Task: estimate the r2SCAN result for Ba2LaYPd4 (Pmm2).
Answer: G-modulus 16 GPa and E-modulus 41 GPa

Task: estimate the r2SCAN result for Na₃GaSiO₅ (Pna2₁, #33).
Answer: G-modulus 35 GPa and E-modulus 89 GPa

Task: estimate the r2SCAN result for wurtzite InN (P6₃mc, #186).
Answer: G-modulus 57 GPa and E-modulus 150 GPa

Task: estimate the r²SCAN+rVV10 result for AgAu₂In₃O₆ (C2/m, #12).
Answer: G-modulus 35 GPa and E-modulus 96 GPa